Calculations on CH3CHOH adsorbed on Ru(0001) precovered with 2.9 PF3 per nm² (1.02 nm² cell) with rev-vdW-DF2 yield an internal O-H bond length of the adsorbate of 0.98 Å.